formula, symmetry, method, remark, highest optical phonon frequency at Γ [cm-1], measured
rutile (TiO2), -, GGA-PBEsol, without LO-TO splitting, 797, "highest zone-centre phonon 826 cm⁻¹ (rutile, Raman-active B2g mode)"
Mg2SnSiN4, "I-4, no. 82", GGA-PBEsol, without LO-TO splitting, 767, -